{"formula": "ordered Hf0.5Zr0.5C", "sg": "No. 123", "case": "(110) facet, 4.7 Å film", "xc": "r2SCAN+SOC", "surface formation energy [J m⁻²]": 1.85}
{"formula": "mohite (SnCu2S3)", "case": "(010) facet, 17.5 Å film", "xc": "PW91", "remark": "doubtful: it includes the strain energy of another functional's geometry", "surface formation energy [J m⁻²]": 0.48}
{"formula": "fluorite-type CoSi2", "sg": "No. 225", "case": "(111) facet, 18.4 Å film", "xc": "DFT-PBEsol", "surface formation energy [J m⁻²]": 1.74}
{"formula": "MgZn3O4", "sg": "Amm2", "case": "(010) surface, 4.0 Å film", "xc": "CHGNet 0.3.0 (machine-learned potential)", "surface formation energy [J m⁻²]": 2.14}
{"formula": "CSi2", "sg": "Imma", "case": "(100) surface, 7.7 Å film", "xc": "non-SCC DFTB (tight binding)", "surface formation energy [J m⁻²]": 0.76}
{"formula": "SnOS", "sg": "No. 198", "case": "(001) facet, 11.5 Å film", "xc": "DFT-PBE", "remark": "doubtful: it includes the strain energy of another functional's geometry", "surface formation energy [J m⁻²]": 0.53}
{"formula": "fcc Ag", "case": "(001) facet, 8.3 Å film", "xc": "PET-OMAD-S (machine-learned potential)", "surface formation energy [J m⁻²]": 1.15, "experiment": "Ag (Fm-3m): mean surface energy = 1.086 J/m²"}
{"formula": "NbTiGe2", "sg": "No. 65", "case": "(010) facet, 4.7 Å film", "xc": "PET-OMAD-S (machine-learned potential)", "surface formation energy [J m⁻²]": 1.05}
{"formula": "W2CoPtP2", "sg": "Pmn21", "case": "(100) surface, 4.0 Å film", "xc": "MACE-MPA-0 (machine-learned potential)", "surface formation energy [J m⁻²]": 1.68}
{"formula": "AgCu", "sg": "R-3m", "case": "(11-20) surface, 9.6 Å film", "xc": "WC", "remark": "doubtful: it includes the strain energy of another functional's geometry", "surface formation energy [J m⁻²]": 1.45}
{"formula": "zinc blende CuCl", "sg": "No. 216", "case": "(110) facet, 13.1 Å film", "xc": "DFT-PBE", "remark": "doubtful: it includes the strain energy of another functional's geometry", "surface formation energy [J m⁻²]": -0.15}
{"formula": "Fe2SrAs2", "sg": "No. 139", "case": "(101) facet, 11.3 Å film", "xc": "DFT-r2SCAN", "remark": "doubtful: it includes the strain energy of another functional's geometry", "surface formation energy [J m⁻²]": 1.37}
{"formula": "Al2O3", "sg": "No. 58", "case": "(010) facet, 14.6 Å film", "xc": "MACE-MPA-0 (machine-learned potential)", "surface formation energy [J m⁻²]": 1.60, "experiment": "Al2O3 (phase not stated): mean surface energy = 0.905 J/m² (face)"}
{"formula": "B2 NiAl", "case": "(110) facet, 16.4 Å film", "xc": "DFT (LDA)", "remark": "doubtful: it includes the strain energy of another functional's geometry", "surface formation energy [J m⁻²]": 2.12}
{"formula": "MgSc2V2Cd", "sg": "Cmmm", "case": "(100) surface, 5.7 Å film", "xc": "DFT-PBEsol", "surface formation energy [J m⁻²]": 1.37}
{"formula": "Mn2AuAl", "sg": "Pmmm", "case": "(110) surface, 9.0 Å film", "xc": "PET-OMat-S (machine-learned potential)", "surface formation energy [J m⁻²]": 1.23}
{"formula": "MnFeB2", "sg": "Pmn21", "case": "(100) surface, 8.9 Å film", "xc": "MACE-MPA-0 (machine-learned potential)", "surface formation energy [J m⁻²]": 2.77}
{"formula": "L12 CuAu3", "case": "(111) facet, 4.6 Å film", "xc": "DFT-PBE", "remark": "doubtful: it includes the strain energy of another functional's geometry", "surface formation energy [J m⁻²]": 0.72}
{"formula": "Bi2In2Ni3", "sg": "No. 12", "case": "(001) facet, 15.4 Å film", "xc": "MACE-MPA-0 (machine-learned potential)", "surface formation energy [J m⁻²]": 0.56}
{"formula": "InPtLa", "sg": "No. 189", "case": "(10-10) facet, 13.2 Å film", "xc": "MACE-MPA-0 (machine-learned potential)", "surface formation energy [J m⁻²]": 0.96}
{"formula": "HfO2", "sg": "No. 137", "case": "(100) facet, 8.8 Å film", "xc": "SevenNet-0 (machine-learned potential)", "surface formation energy [J m⁻²]": 1.36}
{"formula": "alpha-cristobalite SiO2", "sg": "P43212", "case": "(001) surface, 8.8 Å film", "xc": "DFT-r2SCAN", "remark": "doubtful: it includes the strain energy of another functional's geometry", "surface formation energy [J m⁻²]": 2.15, "experiment": "SiO2 (amorphous, fused silica): mean surface energy = 0.3 J/m² (approximate, solid-vapour)"}
{"formula": "orthorhombic SnPd", "case": "(010) facet, 3.9 Å film", "xc": "DFT-PBEsol", "surface formation energy [J m⁻²]": 1.10}
{"formula": "Pt3Ge", "sg": "No. 12", "case": "(010) facet, 3.9 Å film", "xc": "MACE-MPA-0 (machine-learned potential)", "surface formation energy [J m⁻²]": 1.48}